DFT results

[LDA] BiInSe3 (Pnma): effective mass of electrons = 0.35 mₑ
[rev-vdW-DF2] In4TeSe2S (Pm, No. 6) (remark: doubtful: the gap is so narrow that the bands may be inverted): effective mass of electrons = 0.07 mₑ
[PBEsol] Sr2CdTeO6 (C2/m, No. 12): effective mass of electrons = 0.38 mₑ
[MGGAC] InAlGa3Sb5 (Cm, No. 8): effective mass of electrons = 0.17 mₑ
[HSE06+D3(BJ)] HfZrS2Se2 (C2/m, No. 12): effective mass of electrons = 0.59 mₑ
[PBEsol] Ag2GaBS4 (C2, No. 5) (remark: doubtful: it relaxed to a cell whose proportions differ from the given one's by over 8%): effective mass of electrons = 0.19 mₑ
[optB88-vdW] HgGe2S2 (R-3m, No. 166): effective mass of electrons = 0.30 mₑ
[HSE12] ordered Ba0.75Ca0.25O (Pm-3m, No. 221): effective mass of electrons = 0.51 mₑ
[PBEsol] ordered Al1.5In0.5O3 (Cm, No. 8): effective mass of electrons = 0.34 mₑ
[LDA] ordered Zn0.25Cd0.75Se2 (R-3, No. 148): effective mass of electrons = 0.25 mₑ
[mBEEF] PbAl2S4 (P4/nbm, No. 125): effective mass of electrons = 0.59 mₑ
[r²SCAN+rVV10] SrSbAsO6 (P312, No. 149): effective mass of electrons = 0.42 mₑ
[HSE06] SrPdF6 (R-3m, No. 166) (remark: doubtful): effective mass of electrons = 1.53 mₑ
[r²SCAN+D3(BJ)] ScSbS3 (P21/m, No. 11), isolated sheet, 2-layer stack: effective mass of electrons = 0.56 mₑ
[HISS] ZrNbNO3 (P21, No. 4) (remark: doubtful): effective mass of electrons = 2.56 mₑ
[HSE06] Ga3AlBAs5 (Imm2, No. 44): effective mass of electrons = 0.17 mₑ